Calculated properties

1. KV₄O₁₀ (C2/m): r²SCAN+U (remark: the magnetic order is undecided) site magnetic moment (max.) 0.29 Bohr magnetons, saturation magnetic polarisation J_s 0.06 T, absolute spin polarisation at the Fermi level 100 %, energy gain of the FM state over the most stable alternative spin configuration 0.0 meV per magnetic atom
2. NaTl₂RhF₆ (Fm3̄m): r²SCAN bulk modulus 52 GPa